Computed values

* Cs2Pt3Se4 in Fmmm, No. 69: r²SCAN+rVV10 single-axis rms displacement u_rms (Cs, 298 K) 0.153 Å, single-axis rms displacement u_rms (Pt, 298 K) 0.122 Å, single-axis rms displacement u_rms (Se, 298 K) 0.129 Å